Crystal & Case & Functional & Remark & Reaction energy (from the separated reactants to the adsorbed products, with the surface annealed) [eV] \\
\hline
H-terminated Si(100)-(2×1), one H per surface dimer atom & reaction MoO2Cl2 → MoOCl2* + O*, surface cell area 1.18 nm² & rev-vdW-DF2//r²SCAN+rVV10 & not checked against measurements; the path was followed in a higher electronic state & -0.58 \\